According to r2SCAN, CrPd9Sb2 in P4/mmm has a nearest-neighbour Cr–Pd distance of 2.78 angstrom, a Pd–Pd nearest-neighbor distance of 2.78 angstrom and a nearest-neighbour Pd–Sb distance of 2.78 angstrom. At the r2SCAN level, iron diboride in P63/mmc shows a B–B nearest-neighbor distance of 1.78 angstrom and a nearest-neighbour Fe–B distance of 2.05 angstrom. According to r2SCAN+rVV10, SeI2Cl in P1 has a nearest-neighbour Se–Cl distance of 2.22 angstrom, a Se–Se nearest-neighbor distance of 2.43 angstrom, a nearest-neighbour Se–I distance of 2.64 angstrom, a nearest-neighbour I–Cl distance of 2.68 angstrom and an I–I nearest-neighbor distance of 2.82 angstrom. At the r2SCAN+rVV10 level, C6H6BiCl4N3 in P-1 shows a nearest-neighbour N–H distance of 1.02 angstrom, a nearest-neighbour C–H distance of 1.08 angstrom, a N–N nearest-neighbor distance of 1.31 angstrom, a nearest-neighbour C–N distance of 1.36 angstrom, a nearest-neighbour H–Cl distance of 2.26 angstrom and a nearest-neighbour Bi–Cl distance of 2.53 angstrom. According to r2SCAN, Pd21Si6Y2 in Fm-3m has a nearest-neighbour Pd–Si distance of 2.37 angstrom, a Pd–Pd nearest-neighbor distance of 2.67 angstrom and a nearest-neighbour Y–Pd distance of 2.82 angstrom. According to r2SCAN, Ce3N8Tb5 in R-3m has a nearest-neighbour Tb–N distance of 2.48 angstrom and a nearest-neighbour Ce–N distance of 2.49 angstrom. According to r2SCAN, MgPd2Ga in Cmcm has a nearest-neighbour Pd–Ga distance of 2.65 angstrom and a nearest-neighbour Mg–Pd distance of 2.68 angstrom. At the r2SCAN level, Mg5SrZn2 in Immm shows a nearest-neighbour Mg–Zn distance of 2.76 angstrom and a nearest-neighbour Sr–Zn distance of 3.36 angstrom.